DFT results

We ran r2SCAN+rVV10 on a 2-atom Sb cluster on bare InP(110) (lowest flat-lying form) and found that its shortest Sb-Sb distance within the cluster is 2.79 Å, its shortest distance to a surface P atom is 2.67 Å, its net Bader charge on the cluster is 0.12 e, its net Hirshfeld spin moment on the cluster is 0.0 μB and its adhesion energy against the free cluster frozen in this shape (positive if bound) is 2.35 eV.